Calculated properties

formula & symmetry & system & lab value & theory & ΔE$_f$ [eV atom⁻¹] \\
\hline
LaGa$_3$Te$_6$ & C2/c & - & - & r²SCAN+rVV10 & -0.7 \\
Ca$_3$SbN & P6$_3$/mmc & spin-restricted & - & r2SCAN & -1.3 \\
Ba$_2$Sr$_2$GeTe$_2$ & Fdd2 & - & - & r²SCAN+rVV10 & -1.4 \\
ordered Ge$_{0.875}$Si$_{0.125}$ & R3m & - & - & r2SCAN & 0.0 \\
AgSnBr3 & R3c & - & - & r²SCAN+rVV10 & -0.6 \\
Na$_3$As (sodium arsenide) & P6$_3$/m & - & Na3As (P63/mmc): formation enthalpy -217.7 kJ/mol & HSE06 & -0.4 \\
TaTeSe & P$\bar{3}$m1 & - & - & PBEsol & -0.6 \\
Mg$_{25}$Al$_2$O$_{28}$ & R$\bar{3}$m & - & - & r2SCAN & -3.0 \\